First-principles data

Calculations on F6 Ge1 In2 in C2/m with PET-OMat-S (machine-learned potential) yield a lowest optical phonon at the zone centre (negative if imaginary) of 33.34 cm⁻¹.
With GAM, we obtain for Cr1 P2 Se6 in R3 (-3% biaxial strain in the (0001) plane) a net moment of 0.23 μB/atom.